Computed values

Within r2SCAN, the (100) surface plane of Pr5 Tl3 (I4/mcm) (outermost layer Pr, subsurface Tl) is found to have a directionally averaged tensile surface stress of -0.3 N/m.

Within r2SCAN, Ge on La's site in hexagonal La2O3 (P-3m1) is found to have a metastable (0/+) donor level above the valence band of 3.18 eV, a metastable (-/0) acceptor level above the valence band of 2.09 eV, a metastable (2-/-) double acceptor level above the valence band of 4.14 eV and a metastable (3-/2-) triple acceptor level above the valence band of 3.47 eV.

Interstitial Nb in Nb2O2(Se2O5)(SeO3)2 (Pc) was studied in HSE06, where its (+/5+) transition level above the valence band equals 2.30 eV and its (+/5+) transition level below the conduction band equals 1.41 eV.

The (11-1) surface plane of Bi2 Ir1 O6 (Pc) (outermost layer 2 O, subsurface Bi) was studied in r2SCAN, where its WF equals 5.52 eV.

The (011) surface plane of Ba2 Ga1 O5 Sc1 (Imma) (outermost layer half a layer of Sc, subsurface O, from the bulk band edges) was studied in r2SCAN, where its ionization potential equals 3.66 eV.

C1 Se2 V2 (P-3m1) was studied in r²SCAN+rVV10, where its magnetization M equals 0.00 μB/atom.

Within r2SCAN, a neutral Sc vacancy in Ga1 Pd3 Sc4 (R-3m) (6c position, (x, y, z) = (0, 0, 0.37), scandium-rich environment) is found to have an unrelaxed E_form of 2.62 eV and a change in total magnetic moment of 0.0 μB.

Within HSE06, a Te vacancy in stannite-type Cu2ZnSiTe4 is found to have a (-/0) acceptor level above the valence band of 0.92 eV, a (-/0) acceptor level below the conduction band of 0.22 eV, a (2-/-) double acceptor level above the valence band of 1.00 eV and a (2-/-) double acceptor level below the conduction band of 0.14 eV.

The (10-10) surface plane of Cu1 Gd1 Ge1 (P63/mmc) (outermost layer half a layer of Gd, subsurface CuGe) was studied in r2SCAN, where its change in distance of the outermost Gd atoms from the slab midplane on relaxation equals -0.25 Å.

A Cu vacancy in Cd1 Cu2 Ge1 S3 Se1 (Cm) (under the most favorable growth conditions for the defect) was studied in r²SCAN with HSE06 band edges, where its defect formation energy ΔHD,q (q = 0, EF = EV) equals 0.87 eV and its defect formation energy ΔHD,q (q = -1, EF = EV) equals 0.93 eV.

Within HSE06, the (1-10) surface of Ag2AsPSe4 (P1) (ending in Ag over Se, from the bulk band edges) is found to have an ionization potential of 5.95 eV.

Within HSE06, a randomly mixed alloy of Zn(GaxRh1−x)2O4 (x = 0.25) (Fd-3m) is found to have a calculated band gap with SOC of 3.20 eV.

A W-on-Mg antisite in cubic double perovskite barium magnesium tungstate was studied in r²SCAN with HSE06 band edges, where its number of unpaired electrons in the +4 charge state equals 0.00, its number of unpaired electrons in the +3 charge state equals 1, its number of unpaired electrons in the +1 charge state equals 3, its number of unpaired electrons in the 0 charge state equals 0.00 and its number of unpaired electrons in the -2 charge state equals 0.00.

Within r²SCAN+rVV10, Cl4 Na1 Pd1 (P21/c) is found to have an overall nucleus-to-nucleus thickness of the 2D sheet of 2.75 Å, a center-to-center distance between adjacent layers in the bulk of 5.50 Å and a shortest interatomic distance between layers of 3.39 Å.

Within r²SCAN+rVV10, F8 Hg2 Zn1 (P-1) is found to have a Hg spin moment magnitude (with SOC) of 0.28 μB and a F spin moment magnitude (with SOC) of 0.13 μB.

A complex of a Si-on-Ga substitution and an Al-on-Ga substitution in wurtzite gallium nitride (P63mc) was studied in HSE06, where its binding energy (positive if bound) for (Al(Ga)–Si(Ga)) (q = +1) from Al(Ga) (q = 0) + Si(Ga) (q = +1) equals -0.02 eV.

Experiment gives ZrO2 (phase not stated) a formation enthalpy of -1090 kJ/mol, or -3.78 eV/atom (298 K). Within r2SCAN, zirconia (ZrO2) (P42/nmc) is found to have a heat of formation of -3.71 eV per atom.

The (110) surface plane of Ag2 Fe1 Se4 Sn1 (Pmn21) (outermost layer FeSe, subsurface Se) was studied in r²SCAN+rVV10, where its directionally averaged tensile surface stress equals 0.1 N/m.

Within r²SCAN with HSE06 band edges, a Zr-on-Y substitution in O12 W1 Y6 (R-3) (remark: further charges may be stable) is found to have a number of unpaired electrons in the +1 charge state of 0.00 and a number of unpaired electrons in the 0 charge state of 1.

Within r²SCAN+rVV10, an isolated Zn solute atom in Bi5 Hf1 La3 (P63/mcm) (remark: it replaces Hf; with a chemical potential of -0.98 eV for the replaced atom) is found to have a solution energy relative to the elemental solute of 0.81 eV.

The (011) surface plane of thallium lead iodide (TlPbI3) (Cmcm) (outermost layer I, subsurface I and I, from the bulk band edges) was studied in HSE06, where its ionization potential equals 6.59 eV.

The (201) surface plane of Hf1 Si2 Zr2 (P4/mbm) (outermost layer Si, subsurface Zr) was studied in r2SCAN, where its WF equals 4.08 eV.

Within r²SCAN+rVV10, the (211) surface plane of B2 cesium chloride (outermost layer CsCl, subsurface CsCl) is found to have a change in distance of the outermost Cs atoms from the slab midplane on relaxation of -0.04 Å and a change in distance of the outermost Cl atoms from the slab midplane on relaxation of -0.03 Å.

O vacancy in AlTaO4 (I41md) (site 8b at 0 0.2 0.25, in the growth that favours it most) was studied in r²SCAN with HSE06 band edges (remark: further charges may be stable), where its formation energy with the Fermi level at midgap equals -0.17 eV.

Within r2SCAN, luberoite (Pt5Se4) is found to have a calculated band-gap energy of 0.00 eV.

Within r2SCAN, the (001) surface plane of Co4 Ni1 Sc5 (P4/mmm) (outermost layer Ni, subsurface Sc) is found to have a WF of 4.18 eV.

Within r2SCAN, the (20-1) surface plane of C1 Cr1 Mo1 Si2 Y2 (Cm) (outermost layer half a layer of Y, subsurface C) is found to have a WF of 3.06 eV.

Within r²SCAN with HSE06 band edges, an Al-on-Ga substitution in α-gallium phosphate (P3121) (under the most favorable growth conditions for the defect) (remark: Its formation energy is below zero at every Fermi level, so either the crystal takes up this defect in bulk, or a competing phase that would limit it isn't listed) is found to have a formation energy with the Fermi level at midgap of -0.12 eV.

As measured, CdSe (P63mc) has an electron affinity of 4.95 eV (approximate value). The (11-20) surface plane of wurtzite cadmium selenide (P63mc) (outermost layer CdSe, subsurface CdSe, from the bulk band edges) was studied in HSE06, where its electron affinity (EA) equals 4.65 eV.

The (111) surface of NdRh3C (Pm-3m) (ending in half a plane of C over NdRh3) was studied in r2SCAN, where its WF equals 4.07 eV.

Sb vacancy in AlSnSbO6 (P-31c) was studied in r²SCAN with HSE06 band edges (remark: further charges may be stable), where its (-/0) acceptor level above the valence band equals 1.96 eV, its (-/0) acceptor level below the conduction band equals 1.60 eV, its (2-/-) double acceptor level above the valence band equals 2.58 eV, its (2-/-) double acceptor level below the conduction band equals 0.98 eV, its (3-/2-) triple acceptor level above the valence band equals 3.32 eV and its (3-/2-) triple acceptor level below the conduction band equals 0.24 eV.

Within r²SCAN with HSE06 band edges, Sn on In's site in Rb2In2(Te4O10)(TeO3)2 (P-1) (site 1a at 0 0 0, in the growth that favours it most) is found to have a defect formation energy ΔHD,q (q = +1, EF = EV) of -2.27 eV and a defect formation energy ΔHD,q (q = -1, EF = EV) of 5.07 eV.